{"formula": "tetragonal Fe-Co-Ga compound FeCo4Ga3(110) surface", "sg": "P4/mmm", "case": "slab: large", "xc": "learned potential, on a structure that it relaxed and DFT didn't", "MLIP adsorption energy of N (MLIP-relaxed structure, no DFT relaxation) [eV]": -0.63, "MLIP adsorption energy of O (MLIP-relaxed structure, no DFT relaxation) [eV]": -0.19, "adsorption energy of N relative to that of O from a machine-learned potential, on a structure relaxed with that potential rather than DFT [eV]": -0.442}